Calculated properties

In2Te3 [R-3m], sheet, 2 layers / PBE+D3(BJ) / cleavage energy 0.56 J/m2
alpha-GeSe, isolated sheet, 3 ML / rev-vdW-DF2 / cleavage energy 0.47 J/m2